* iridium diboride (space group Pmmn, no. 59): r2SCAN (remark: metallic, and in good metals electrons carry most of the heat) ratio of bulk to shear moduli (K/G) 2.76, longitudinal sound velocity 5.89 km s⁻¹, vt 2.91 km s⁻¹, average elastic wave velocity vm 3.26 km s⁻¹, TD 459 K, κ_min 1.4 W/m·K
* calcium gallium sulfide (space group Fddd, no. 70): r2SCAN ratio of bulk to shear moduli (K/G) 1.72, longitudinal sound velocity 5.01 km s⁻¹, vt 2.86 km s⁻¹, average elastic wave velocity vm 3.18 km s⁻¹, TD 338 K, κ_min 0.76 W/m·K